delafossite CuScO2 in R-3m, N on O's site by the study of a defect (r²SCAN, along one configuration coordinate) => acceptor-related photoluminescence bandwidth (room temperature) 0.45 eV, total Huang-Rhys (HR) factor of the defect centre 6.8
Cu4TiS4 in P-43m, P on S's site by the study of a defect (r²SCAN, along one configuration coordinate) => acceptor-related photoluminescence bandwidth (room temperature) 0.13 eV
Cl$_{5}$RhSn in P2$_{1}$, In substituting for Sn ($\mathrm{In_{Sn}}$) by the study of a defect (r²SCAN+rVV10, along one configuration coordinate) (remark: relaxed again to a volume 9% smaller than its try's) => acceptor-related photoluminescence bandwidth (room temperature) 0.25 eV, total Huang-Rhys (HR) factor of the defect centre 6.7
Al$_{2}$As$_{2}$GaP in Cmc2$_{1}$, Ge substituting for As ($\mathrm{Ge_{As}}$) by the study of a defect (r²SCAN, along one configuration coordinate) => acceptor-related photoluminescence bandwidth (room temperature) 0.28 eV, total Huang-Rhys (HR) factor of the defect centre 6.4
orthorhombic LiMgN, C substituting for N ($\mathrm{C_{N}}$) by the study of a defect (r²SCAN, along one configuration coordinate) => acceptor-related photoluminescence bandwidth (room temperature) 0.51 eV, total Huang-Rhys (HR) factor of the defect centre 8.7
Hf2N2IBr in P21/m, C on N's site by the study of a defect (r²SCAN+rVV10, along one configuration coordinate) => acceptor-related photoluminescence bandwidth (room temperature) 0.39 eV, total Huang-Rhys (HR) factor of the defect centre 7.5
LuAgSe2 in Pnma, As on Se's site by the study of a defect (r²SCAN, along one configuration coordinate) => acceptor-related photoluminescence bandwidth (room temperature) 0.31 eV, total Huang-Rhys (HR) factor of the defect centre 18.3
CrMg$_{3}$N$_{4}$ in I$\bar{4}$2m, Li substituting for Mg ($\mathrm{Li_{Mg}}$) by r²SCAN+rVV10 => acceptor-related photoluminescence bandwidth (room temperature) 0.45 eV
Be$_{2}$S$_{3}$Zn in Cmc2$_{1}$, P substituting for S ($\mathrm{P_{S}}$) by the study of a defect (r²SCAN, along one configuration coordinate) => acceptor-related photoluminescence bandwidth (room temperature) 0.47 eV, total Huang-Rhys (HR) factor of the defect centre 9.4
Hf$_{3}$N$_{2}$O$_{6}$S$_{8}$Ta$_{2}$Zr$_{3}$ in P1, P substituting for S ($\mathrm{P_{S}}$) by the study of a defect (r²SCAN, along one configuration coordinate) => acceptor-related photoluminescence bandwidth (room temperature) 0.43 eV, total Huang-Rhys (HR) factor of the defect centre 12.2
AlGaLi$_{2}$S$_{5}$Zn in C2, P substituting for S ($\mathrm{P_{S}}$) by the study of a defect (r²SCAN+rVV10, along one configuration coordinate) => acceptor-related photoluminescence bandwidth (room temperature) 0.35 eV, total Huang-Rhys (HR) factor of the defect centre 11.3
GaRbSSe$_{3}$Zn$_{2}$ in C2/c, As substituting for Se ($\mathrm{As_{Se}}$) by r2SCAN => acceptor-related photoluminescence bandwidth (room temperature) 0.36 eV
C$_{4}$H in P$\bar{3}$m1, B substituting for C ($\mathrm{B_{C}}$) by the study of a defect (r²SCAN+rVV10, along one configuration coordinate) => acceptor-related photoluminescence bandwidth (room temperature) 0.36 eV, total Huang-Rhys (HR) factor of the defect centre 0.90
KNi2GaO6 in P-31m, #162, Co_Ni by the study of a defect (r²SCAN, along one configuration coordinate) => acceptor-related photoluminescence bandwidth (room temperature) 0.09 eV
Be$_{3}$SSe$_{3}$Zn in Pmn2$_{1}$, Li substituting for Be ($\mathrm{Li_{Be}}$) by the study of a defect (r²SCAN+rVV10, along one configuration coordinate) => acceptor-related photoluminescence bandwidth (room temperature) 0.28 eV, total Huang-Rhys (HR) factor of the defect centre 4.2
Be$_{2}$InLiTe$_{4}$ in I$\bar{4}$, Na substituting for Be ($\mathrm{Na_{Be}}$) by the study of a defect (r²SCAN, along one configuration coordinate) => acceptor-related photoluminescence bandwidth (room temperature) 0.18 eV